| Compound | Symmetry | Case | Method | Result |
|---|---|---|---|---|
| Al1 B1 P2 | R3m | (112̄0) surface plane, 3.5 Å thick film | PBEsol | electron affinity 4.2 eV |
| Ga1 N3 Sc2 | I4/mmm | - | vdW-DF-cx | calculated widest gap near the Fermi level 0.371 eV; calculated gap between filled and empty levels 0.371 eV |